Crystal, Space group, System, Method, Remark, Result
ZnS, -, "Mn migration by the interstitial mechanism, zinc-blende, charge +2, unpaired electrons: 5", r2SCAN meta-GGA, this method missed its lab check, E_mig for diffusion in three dimensions 0.82 eV
orthorhombic CaIrO3, "Cmcm, #63", "Ca_i migration, path: the easiest", r2SCAN on a learned potential's paths, -, activation barrier for hopping 1.07 eV
orthorhombic Bi2SeS2, "Immm, #71", "Bi vacancy hopping, ion charge: 3, path: the easiest", HSE06 on a learned potential's paths, -, activation barrier for hopping 0.77 eV
zircon-type ZrSiO4, -, "Cl_i migration, singly positive", CCSD(T) embedded in RPA+, this method missed its lab check, migration energy barrier in the [0 0 1] direction 0.27 eV
β-Ga2O3, -, "Sn–vacancy pair moving on the Ga sublattice, doubly negative", RPA+ on r2SCAN's orbitals, "r2SCAN's barrier changed by -0.33 eV from the smaller supercell to the larger, so it may not be converged in the cell's size; this method missed its lab check", migration energy barrier in the [0 1 0] direction 2.85 eV
corundum Al2O3, -, "Ag_i migration, singly positive", RPA+ on r2SCAN's orbitals, this method missed its lab check, barrier height for (0 0 1) in-plane migration 1.51 eV
BN, -, "Br migration by the interstitial mechanism, zinc-blende, charge -1", HSE06 hybrid DFT, this method missed its lab check, E_mig for diffusion in three dimensions 4.21 eV
La2O3, P-3m1, "Ti migration by the vacancy mechanism, hexagonal, on La's site, paired with a vacancy of La, charge -2", HSE06 hybrid DFT, -, migration energy for two-dimensional diffusion in the (0 0 1) plane 1.92 eV
InGaAs2, P-4m2, "Zr migration by the interstitial mechanism, ordered zinc-blende, charge +2", r2SCAN meta-GGA, -, migration energy for two-dimensional diffusion in the (0 0 1) plane 1.07 eV; upper bound on the 3D migration barrier 1.32 eV
GaP, -, "Br migration by the interstitial mechanism, zinc-blende, charge -1", HSE06 hybrid DFT, "The lowest form's or the saddle's largest moves, in the smaller cell and then in HSE06, add up to over 0.8 Å, so HSE06's value is less sure; In earlier runs, with structures that HSE06 relaxed itself, its barrier was 1.02 eV, so r2SCAN's may not suit this or the later methods; not checked against measurements", E_mig for diffusion in three dimensions 1.17 eV
polar orthorhombic HfO2, -, "Au_i migration, triply positive", CCSD(T) embedded in RPA+, "In earlier runs, with structures that HSE06 relaxed itself, its barrier was 2.27 eV, so r2SCAN's may not suit this or the later methods; this method missed its lab check", migration energy barrier in the [0 0 1] direction 2.05 eV
Ge, Fd-3m, "O migration by the interstitial mechanism, diamond-cubic, charge 0", HSE06 hybrid DFT, At the highest saddle the closed shell isn't the lowest electronic state, barrier to long-range migration in three dimensions 2.25 eV